First-principles data

## Ho2Co2Si (Fdd2)
DFT (PBE) results
lattice constant a: 9.444 Å
lattice constant b: 14.24 Å
lattice constant c: 5.240 Å